Calculated properties

Compound & Space group & System & Method & Remark & Result \\
\hline
HgPb2Br4 & C2/m & (110) surface, 8.4 Å film & HSEsol & - & theoretical direct band gap 3.220 eV \\
Ag2In9Pb & C2/m & far pair & LDA & - & N(E) within ~0.4 eV of E_F 0.422 states/eV per atom \\
InGaZnO₄ (indium gallium zinc oxide) & R3m, No. 160 & Fe-for-Ga substitution, 1 in 7 & PBEsol & - & energy of substitution 2.0 eV \\
Co₄NiSi₁₀ (cobalt nickel silicide) & I4/mmm, No. 139 & Mn-for-Co substitution (site 1 of 2), 25% Mn & v2-sregTM & - & N(E) within ~0.4 eV of E_F 0.353 states/eV per atom; spin polarisation of the electronic states near the Fermi level -20.13 %; total spin magnetic moment of the cell 2.114 μ_B; maximum local spin moment 2.002 μ_B \\
Fr₄NaLi₃Te₄ (francium sodium lithium telluride) & I-42m, No. 121 & - & r2SCANh & doubtful: it includes the strain energy of another functional's geometry & mixing enthalpy with respect to P4/nmm FrNaTe and P4/nmm FrLiTe 7.056 meV per atom \\
Ca-Zn-Ga compound CaZn₃Ga & I4mm, No. 107 & Li-for-Ga substitution, 1 in 5 & LDA & doubtful: it includes the strain energy of another functional's geometry & energy of substitution 1.1 eV \\
La₂AuP₂O & C2/m, No. 12 & - & PBEsol & - & volume 20 Å³ per atom \\
Zr2Pt3S5Se5 & P3m1 & neutral Se interstitial, 45-atom cell, from the pure elements & r2SCAN+D3(BJ) & - & energy of formation 1.8 eV \\
WSTe & R3m, No. 160 & sheet, 4 layers & MGGAC & - & effective mass of electrons 0.68 mₑ \\
Fe-Pd compound FePd₇ & Fm-3m, No. 225 & neutral Fe vacancy, 32-atom cell & r²SCAN & - & N(E) within ~0.4 eV of E_F 1.021 states/eV per atom; spin polarisation of the electronic states near the Fermi level -44.77 %; total spin magnetic moment of the cell 21.88 μ_B; maximum local spin moment 3.670 μ_B \\
Sr-Ir-In-Ga compound SrIrIn₂Ga₂ & Pmma, No. 51 & neutral Ir interstitial, 24-atom cell & PBEsol & - & N(E) within ~0.4 eV of E_F 0.217 states/eV per atom \\
Lu3TlC & Pm-3m & La substituting for Lu, 1 in 24 & HSE06 & - & energy of substitution 0.9 eV \\